Calculated properties

compound & method & remark & ΔE$_{ads}$ relative to the free atom, after incorporation into or rearrangement of the surface [eV] \\
\hline
single Ir adatom at a close-packed step of fcc Co(100) & RPBE & the same calculation in r2SCAN+rVV10 missed its lab check on metal adatoms; one such structure, met by chance & -6.076 \\